Crystal & Symmetry & Case & Functional & Result \\
\hline
Zr2MoCu & Fm-3m, No. 225 & - & r²SCAN+rVV10+SOC & DOS near E_F (about ±0.2 eV) 0.684 states/eV per atom; mean Fermi speed 4.336 10⁵ m/s \\
TiIrRhPt & Pmmm, No. 47 & [100] axis strained uniaxially by -1.5% & SCAN & DOS near E_F (about ±0.2 eV) 0.369 states/eV per atom; mean Fermi speed 6.029 10⁵ m/s \\
hexagonal Sb2Te & P-3m1, No. 164 & [1-100] axis strained uniaxially by -1.6% & LDA & DOS near E_F (about ±0.2 eV) 0.101 states/eV per atom; energy relative to the unstrained structure 1.203 meV per atom; uniaxial stress (+ tensile, − compressive) -0.794 GPa \\
Ti3Co4Zn & R-3m & - & PBEsol & DOS near E_F (about ±0.2 eV) 0.661 states/eV per atom; spin polarization near the Fermi level 39.16 %; polycrystalline shear modulus in the Voigt-Reuss-Hill approximation 71.99 GPa; isotropic Young's modulus in the Voigt–Reuss–Hill (VRH) scheme 191.5 GPa; elastic tensor component C11 298.4 GPa; elastic tensor component C12 141.3 GPa \\